{"compound": "Pt3Pd2Ga", "space_group": "No. 12", "method": "PET-MAD-S 1.6 (machine-learned potential)", "formation energy [eV per atom]": -0.28}
{"compound": "RhAg3Zn4", "space_group": "No. 123", "method": "DFT-PBEsol", "electronic density of states near the Fermi level (within about 0.4 eV) [states/eV per atom]": 0.255}
{"compound": "Mg2Rh2Si", "space_group": "P4/mbm", "system": "neutral C interstitial, 40-atom cell, from the pure elements", "method": "MS2", "remark": "doubtful: it includes the strain energy of another functional's geometry", "formation enthalpy [eV]": 1.67}
{"compound": "Zr2TiVN4", "space_group": "No. 160", "method": "PET-OMAD-S (machine-learned potential)", "G_VRH [GPa]": 139.0, "modulus of elasticity (Hill average) [GPa]": 353.1, "stiffness matrix element C11 [GPa]": 422.3, "stiffness matrix element C12 [GPa]": 151.2, "stiffness matrix element C13 [GPa]": 189.7, "stiffness matrix element C33 [GPa]": 395.7}
{"compound": "Ba3TiSn2O9", "space_group": "No. 164", "system": "Pb replacing Sn (PbSn), 1 out of 4", "method": "SCAN+rVV10", "calculated largest energy gap near the Fermi level [eV]": 2.178, "calculated electronic gap between occupied and empty levels [eV]": 2.178}
{"compound": "NiAs-type AlAs", "space_group": "No. 194", "method": "DFT-PBEsol", "electronic density of states near the Fermi level (within about 0.4 eV) [states/eV per atom]": 0.238}
{"compound": "Ti", "space_group": "P6/mmm", "system": "Ag substituting for Ti (14-fold site), 1 in 36", "method": "DFT (LDA)", "remark": "doubtful: the average over energy may be far from the value at the Fermi level itself, and can even change the other way", "electronic density of states near the Fermi level (within about 0.4 eV) [states/eV per atom]": 1.223}
{"compound": "AgAu3Al4S2Te6", "space_group": "No. 1", "method": "DFT-PBEsol", "remark": "doubtful", "harmonic average of the effective mass of holes over crystal directions [m_0]": 0.343}